DFT results

Al2Ru3Si in Cmmm, No. 65 was studied in anisotropic Eliashberg theory in r2SCAN, where its superconducting temperature by anisotropic Eliashberg theory in r2SCAN equals 0.0 K.
β-Al2Ca3N4 was studied in DFT (r2SCAN), where its bulk modulus equals 121 GPa.
Within DFT (r2SCAN), Ir5FeMg2B2 in P4/mbm, No. 127 is found to have a density of 14.09 g/cm³, an energy above competing phases of -53 meV/atom, a cohesive energy of 6.09 eV/atom and a states at Fermi level of 0.27 per eV per atom.
NbZn2Ga in P4/mmm was studied in DFT (r2SCAN), where its volume equals 15 Å³/atom.
Ni2HfB2 in C2/c, No. 15 was studied in DFT (r2SCAN), where its bulk modulus equals 236 GPa.
Within DFT (r2SCAN), AlHf2Si2 in Pbam, No. 55 is found to have a shear modulus of 81.8 GPa and a Young's modulus of 206 GPa.
Within DFT (r2SCAN), the (011) surface of SrIr2In5 in Immm is found to have a work function of 3.0 eV.
BaTl3 in P63/mmc was studied in r2SCAN+rVV10, where its volume equals 32 Å³/atom.
SnHgRb2S4 in I-42m, No. 121 was studied in hybrid DFT (HSE06), where its calculated band gap equals 2.9 eV.
Within DFT (r2SCAN), the (11-20) surface of Hf6NiGa2 in P-62m (no spin) is found to have a surface energy of 2.0 J/m2.
InCu2BS4 in I-4, No. 82 was studied in hybrid DFT (HSE06), where its calculated least direct gap equals 2.44 eV.
Mg3NF3 in Pm-3m was studied in DFT (r2SCAN), where its net magnetic moment equals 0.0 μB/atom.
Within DFT (r2SCAN), ZrHfPb2O6 in R3, No. 146 is found to have a bulk modulus of 88 GPa.
The (21-30) surface of Co4MnTh in P-6m2, No. 187 was studied in DFT (r2SCAN), where its surface energy equals 1.9 J/m2.
Within DFT (r2SCAN), WV7 in R-3m, No. 166 is found to have a density of 8.19 g/cm³, an energy above competing phases of 9 meV/atom, a cohesive energy of 5.11 eV/atom and a states at Fermi level of 1.18 per eV per atom.
Within r2SCAN+rVV10, TiNiAs in Pnma is found to have a net magnetic moment of 0.0 μB/atom.
perovskite CrTlO3 was studied in DFT (r2SCAN), where its gain of the lowest order found, collinear or not, over the try's own equals 0.0 meV per magnetic atom, its gain of a non-collinear order with the crystal held equals 0.0 meV per magnetic atom, its gain of a non-collinear order over the lowest collinear one equals 0.0 meV per magnetic atom, its gain of a non-coplanar order over the lowest flat or collinear one equals 0.0 meV per magnetic atom, its lead of the lowest order, collinear or not, over parallel spins equals 30 meV per magnetic atom and its magnetisation with spins free to turn equals 0.00 T.
Within hybrid DFT (HSE06), CdCu2SiSeS3 in Cm, No. 8 is found to have a calculated least direct gap of 2.09 eV.
Within DFT (r2SCAN), the (11-1) surface of Ag2In2GeS6 in Cc (remark: may be polar) is found to have a surface energy of 0.4 J/m2.
Within r2SCAN+DMFT at 600 K with a fixed double counting, paramagnetic, SnZnTi6 in P-6m2, No. 187 (double counting: fixed, bands: r2scan, kelvin: 600) is found to have a paramagnet's gap by DMFT of 0.0 eV, a mass enhancement by DMFT of 1.24, an electronic heat capacity coefficient γ by DMFT, per formula unit of 14.2 mJ/(mol K²), a lasting local moment by DMFT of 0.16 μB and an instantaneous local moment by DMFT of 1.665 μB.
Within DFT (r2SCAN), Bi2TlNa in P4/mmm, No. 123 is found to have a density of 8.93 g/cm³, an energy above competing phases of 17 meV/atom, a cohesive energy of 2.12 eV/atom and a states at Fermi level of 0.42 per eV per atom.
Within r2SCAN+rVV10, AlIn2AsS3 in Cm, No. 8 is found to have a net magnetic moment of 0.0 μB/atom.
Within DFT (r2SCAN), Co4Fe in I4/m, No. 87 is found to have a bulk modulus of 202 GPa.
The (10-10) surface of Mn3Hf in P3m1, No. 156 was studied in DFT (r2SCAN), where its surface energy equals 2.0 J/m2.
The (101) surface of Al2CoFe2B2 in Cmmm, No. 65 was studied in DFT (r2SCAN), where its surface energy equals 2.1 J/m2.
Within DFT (r2SCAN), the (201) surface of Al2Pd2La in P4/nmm, No. 129 is found to have a work function of 3.6 eV.
The (100) surface of GaFe7 in I4/mmm, No. 139 was studied in DFT (r2SCAN), where its surface energy equals 2.3 J/m2.
Within r2SCAN+U, GeV2O6 in P42/mnm is found to have a bulk modulus of 262 GPa.
Within DFT (r2SCAN), the (100) surface of lead sesquioxide in P2_1/c, No. 14 is found to have an ionization energy of 5.7 eV.
Within r2SCAN with independent particles and HSE06's gap, at 589 nm, lanthanum oxytelluride in I4/mmm, No. 139 (gap: HSE06, wavelength: 589, thickness: 500) is found to have a refractive index at 589 nm, if that lies below the direct gap of 2.61 and a birefringence at 589 nm, if that lies below the direct gap of 0.201.
Within DFT (r2SCAN), Hf2BN in Cmcm, No. 63 is found to have a net magnetic moment of 0.0 μB/atom.
SrSi3 in I4/mmm, No. 139 was studied in DFT (r2SCAN), where its density equals 3.48 g/cm³, its energy above competing phases equals 157 meV/atom, its cohesive energy equals 4.11 eV/atom and its states at Fermi level equals 0.29 per eV per atom.